Calculated properties

At the r2SCAN+U+rVV10 level, triclinic NiRh₂F₁₂ (space group P1̄, #2) shows an electron mass within layers of 32 m_e, an electron density of states mass of 25 m_e, an effective density of conduction states at 300 K of 3.1e+21 per cm³, a distance to the next conduction band of its spin of 0.00 eV, a hole mass of 31 m_e and a hole mass within layers of 27 m_e.
At the r2SCAN meta-GGA level, Pd8Ag2Bi (space group C2/m) shows a mean interband ε2 from 800 to 2500 nm of 50.
At the r2SCAN meta-GGA level, orthorhombic La₆AlSi₂ (space group Immm, #71) shows an electrons per atom (filled shells, La 5d) of 2.2, a band centre from the Fermi level (filled shells, La 5d) of -1.35 eV, an electrons per atom (filled shells, La 4f) of 0.1, a band centre from the Fermi level (filled shells, La 4f) of -1.06 eV, an electrons per atom (filled shells, Al 3p) of 2.2 and a band centre from the Fermi level (filled shells, Al 3p) of -1.13 eV.
At the r2SCAN shifted to the HSE06 gap level, triclinic Gd₄Zr₃O₁₂ (space group P1̄, #2) shows a refractive index at long wavelengths of 2.03, an electronic permittivity of 4.10, a refractive index at 589 nm of 2.06, a birefringence at long wavelengths of 0.036, a birefringence at 589 nm of 0.038 and a Abbe number of 43.
At the r2SCAN+rVV10 level, CsRbK2OBr2 (space group I4mm) shows a formation energy of -1.68 eV per atom.
According to r2SCAN shifted to the HSE06 gap, monoclinic Na₂TiSi₄O₁₁·2H₂O (space group P2₁/c, #14) has a refractive index at long wavelengths of 1.62, an electronic permittivity of 2.61, a refractive index at 589 nm of 1.64, a birefringence at long wavelengths of 0.015, a birefringence at 589 nm of 0.018 and a Abbe number of 41.
According to r2SCAN meta-GGA, orthorhombic KNb₈O₁₄ (space group Pbam, #55) has a density of 5.88 g/cm³.
According to r2SCAN meta-GGA, monoclinic CsGaTiO₄ (space group Cm, #8) has a formation energy of -2.61 eV per atom.